Calculations on Al₄Ti₅La (P4/mmm, #123) (using the LaSc₅Al₄ cell parameters) with PBEsol+DMFT yield a largest lasting moment of a d shell in the paramagnet of 0.743 μB, a largest instantaneous moment of a d shell of 1.786 μB and a mass enhancement of the quasiparticles of 1.508.
With DFT-PBEsol, we obtain for La2YHf (Pmmm) (remark: without LO-TO splitting) a highest zone-center phonon frequency of 128 cm-1.
With DFT-PBEsol, we obtain for AlSc2Hf (P4/mmm) a resistivity times mean free path, ρλ (mean over directions) of 13.24 10⁻¹⁶ Ω m², a resistivity times mean free path, ρλ (in the basal plane) of 12.04 10⁻¹⁶ Ω m², a resistivity times mean free path, ρλ (along c) of 16.56 10⁻¹⁶ Ω m², a Poisson's ratio (Hill average) of 0.243, a longitudinal speed of sound in a polycrystal of 5.045 km/s and a transverse speed of sound in a polycrystal of 2.938 km/s.
Calculations on Hg₂Cd₄S₃Te₃ (Cm, #8) with PET-OMAD-S (machine-learned potential) yield a shear modulus (Hill average) of 11.73 GPa, a Young's modulus (Hill average) of 32.48 GPa, a Poisson's ratio (Hill average) of 0.385, a longitudinal speed of sound in a polycrystal of 3.161 km/s, a transverse speed of sound in a polycrystal of 1.367 km/s and an elastic Debye temperature of 149.1 K.